Computed values

monoclinic Pb3 S2 Se1 (C2/m), shear strain of +4.5% between the [001] and [010] directions | DFT-PBE | mean NN distance: 3.007 Å | minimum first-shell distance around Se: 3.064 Å | largest Se–ligand distance in the first coordination shell: 3.114 Å
rhombohedral hafnium niobium chromium nitride Hf2NbCr2N5 (R3m), under biaxial strain of -3% in the (0001) plane, other dimensions fixed | DFT (LDA) | mean NN distance: 2.072 Å | minimum first-shell distance around Hf: 2.147 Å | largest Hf–ligand distance in the first coordination shell: 2.179 Å